Formula, Case, Theory, Remark, Result
Mo(C6H6)(CO)3* → Mo(CO)3* + C6H6* on Mo(110) precovered with 11.4 O atoms/nm², 1.75 nm² surface supercell, harmonic transition-state theory on r2SCAN+rVV10//rev-vdW-DF2, "the same calculation in rev-vdW-DF2 missed its lab check on clean surfaces' barriers; the layer rearranges into a higher form than its reference, and a lower one may exist; the layer has a lower arrangement that the search missed; the surface itself rearranges; only an estimate, as no saddle converged", "base-10 logarithm of the forward reaction rate constant in s⁻¹ at 200 °C -15.4; base-10 logarithm of the forward reaction rate constant in s⁻¹ at 300 °C -10.3; base-10 logarithm of the forward reaction rate constant in s⁻¹ at 400 °C -6.8; log10 of the site-normalized backward rate constant in s⁻¹ at unit coverages, 300 °C -10.0"
AlH2Cl* dissociation to AlH2* + Cl* at the (0001) surface of ruthenium, -, harmonic transition-state theory on optB88-vdW//rev-vdW-DF2, the same calculation in rev-vdW-DF2 missed its lab check on barriers; the saddle is mainly another motion than the bond's breaking, "base-10 logarithm of the forward reaction rate constant in s⁻¹ at 200 °C 5.2; base-10 logarithm of the forward reaction rate constant in s⁻¹ at 300 °C 6.4; base-10 logarithm of the forward reaction rate constant in s⁻¹ at 400 °C 7.3; log10 of the site-normalized backward rate constant in s⁻¹ at unit coverages, 300 °C 9.6; log10 of the reactive uptake coefficient per gas-surface collision at T = 300 °C 0.0"